## Mo4Cr3 [I4/mmm]
HSE06 results
electronic DOS in a window of about ±0.4 eV centered on the Fermi energy: 0.501 states/eV per atom

## SrYAuSe3, (010) film, about 8 Å thick (on the ordered crystal's own axes)
GAM results
calculated electronic band gap: 1.86 eV

## Na2UI6 [R-3], sheet, 2 layers
rVV10 results
IP: 5.58 eV

## Mg4PdBi [C2/c], (001) facet, 10.5 Å film
TM results
electron work function: 3.70 eV

## CaHfCu4Al2 [P-6m2], titanium dopant on a hafnium site (Ti_Hf), 1 in 4
PET-OMat-S (machine-learned potential) results
substitutional energy: 0.27 eV

## MgLaAu4Zn2 [R-3m]
r2SCAN+SOC results
electronic DOS in a window of about ±0.4 eV centered on the Fermi energy: 0.401 states/eV per atom

## Mo2CoNi [I4/mmm]
r2SCAN results
volume per atom: 13.0 Å³ per atom

## TaWS2Se2 [Pm]
r2SCAN+D3(BJ) results
cell length a: 5.739 Å
b: 3.312 Å
c-axis length: 12.64 Å